First-principles data

crystal & symmetry & case & method & remark & result \\
\hline
LaZn2As2 & P-3m1 & (10-11) surface, 9.7 Å film & HSE06 & - & electronic density of states near the Fermi level (within about 0.2 eV) 0.335 states/eV per atom \\
Ag$_3$Au$_4$In$_2$ & #12 & (0 0 1) slab, t$_{film}$ = 8.4 Å & r2SCAN & - & electronic density of states near the Fermi level (within about 0.2 eV) 0.354 states/eV per atom \\
CuGe$_2$Hf & #129 & - & MS-B86bl & - & electronic density of states near the Fermi level (within about 0.2 eV) 0.371 states/eV per atom \\
Ga$_3$MgPt & #107 & (1 0 0) slab, t$_{film}$ = 7.6 Å & PBEsol & doubtful & electronic density of states near the Fermi level (within about 0.2 eV) 0.376 states/eV per atom \\
Al$_3$Co$_2$Cu & #123 & (1 0 1) slab, t$_{film}$ = 10.8 Å & r2SCAN & doubtful: the cells may be in different spin or electronic states, so their differences needn't come from the stated change & electronic density of states near the Fermi level (within about 0.2 eV) 0.539 states/eV per atom \\
Mo$_4$TaW$_5$ & #123 & (1 1 0) slab, t$_{film}$ = 4.5 Å & BEEF-vdW & doubtful & electronic density of states near the Fermi level (within about 0.2 eV) 1.085 states/eV per atom \\
RuV$_2$ & #164 & (10$\bar{1}$1) slab, t$_{film}$ = 10.7 Å & PBEsol & - & electronic density of states near the Fermi level (within about 0.2 eV) 0.944 states/eV per atom \\
PtTa & #129 & (1 1 0) slab, t$_{film}$ = 9.4 Å & PBEsol & - & electronic density of states near the Fermi level (within about 0.2 eV) 0.783 states/eV per atom \\
C$_4$Sc$_2$Zr$_3$ & #12 & (0 0 1) slab, t$_{film}$ = 14.1 Å & r2SCAN+SOC & - & electronic density of states near the Fermi level (within about 0.2 eV) 0.454 states/eV per atom \\
SrIrRh2Ga4 & R-3m & - & HSE06 & - & electronic density of states near the Fermi level (within about 0.2 eV) 0.325 states/eV per atom \\
Fe$_5$PdPt$_4$ & #10 & (1 1 0) slab, t$_{film}$ = 9.2 Å & vdW-DF & - & electronic density of states near the Fermi level (within about 0.2 eV) 0.899 states/eV per atom; spin polarization P close to the Fermi level -51.65 %; highest spin moment of any atom 3.148 μ_B \\
CoFe$_2$Ni & #160 & - & PBEsol & - & electronic density of states near the Fermi level (within about 0.2 eV) 1.337 states/eV per atom; mean carrier speed at the Fermi energy 2.159 10⁵ m/s; spin polarization P close to the Fermi level -36.79 %; highest spin moment of any atom 2.458 μ_B \\
AlB2-type magnesium diboride & - & - & LDA & - & electronic density of states near the Fermi level (within about 0.2 eV) 0.225 states/eV per atom; mean carrier speed at the Fermi energy 8.793 10⁵ m/s \\
Au$_4$Cu$_4$Sn & #87 & (0 0 1) slab, t$_{film}$ = 4.3 Å & vdW-DF2 & doubtful & electronic density of states near the Fermi level (within about 0.2 eV) 0.397 states/eV per atom \\
InTi$_3$ & #221 & (1 1 1) slab, t$_{film}$ = 9.5 Å & HSE06 & - & electronic density of states near the Fermi level (within about 0.2 eV) 0.886 states/eV per atom \\
NiAg2Cu4 & I4mm & (100) surface, 4.1 Å film & r2SCAN+rVV10 & doubtful & electronic density of states near the Fermi level (within about 0.2 eV) 0.408 states/eV per atom; spin polarization P close to the Fermi level -14.69 % \\
Ge$_2$Hf$_2$Ni & #12 & (0 1 0) slab, t$_{film}$ = 7.8 Å & PBEsol & - & electronic density of states near the Fermi level (within about 0.2 eV) 0.780 states/eV per atom \\
L12 Pd$_3$Y & - & - & PBEsol & - & electronic density of states near the Fermi level (within about 0.2 eV) 0.542 states/eV per atom; mean carrier speed at the Fermi energy 4.212 10⁵ m/s \\
Ge$_3$Rh$_5$ & - & film with its surfaces parallel to the (100) planes, around 14 angstroms thick, outermost rhodium swapped out for platinum & HSE06 & - & electronic density of states near the Fermi level (within about 0.2 eV) 0.406 states/eV per atom \\
Co$_3$Fe & #164 & (10$\bar{1}$0) slab, t$_{film}$ = 6.4 Å & HSE06 & - & electronic density of states near the Fermi level (within about 0.2 eV) 0.318 states/eV per atom; spin polarization P close to the Fermi level -24.22 %; highest spin moment of any atom 3.305 μ_B \\
Y2PdAg & P4/mmm & (110) surface, 19.8 Å film & r2SCAN+rVV10 & doubtful & electronic density of states near the Fermi level (within about 0.2 eV) 0.667 states/eV per atom \\
ε1-copper germanide & #59 & - & PBEsol & - & electronic density of states near the Fermi level (within about 0.2 eV) 0.277 states/eV per atom \\
PdTaZn$_2$ & #123 & (1 1 0) slab, t$_{film}$ = 10.1 Å & MS-PBEl & - & electronic density of states near the Fermi level (within about 0.2 eV) 0.578 states/eV per atom \\
Bi$_2$HgSn$_2$ & #2 & (0 0 1) slab, t$_{film}$ = 23.0 Å & r2SCAN & doubtful & electronic density of states near the Fermi level (within about 0.2 eV) 0.491 states/eV per atom \\